DFT results

Task: estimate the mBJ result for HfSnSe4 in P-3m1, #164.
Answer: calculated max. energy gap near EF 0.864 eV and calculated HOMO-LUMO gap 0.864 eV

Task: estimate the RPBE result for the (0001) facet of corundum-type rhodium(III) oxide (7.0 Å film).
Answer: calculated direct band gap 0.369 eV
Experimentally, bulk Rh2O3 (III, Pbca) has a band gap of 1.2 eV.